| formula | symmetry | method | remark | energy of mixing from CdS and ZnS in the P63mc structure [meV/atom] |
|---|---|---|---|---|
| orthorhombic Zn<sub>2</sub>CdS<sub>3</sub> | Cmc2<sub>1</sub> | HSEsol | doubtful: it includes the strain energy of another functional's geometry | 3.700 |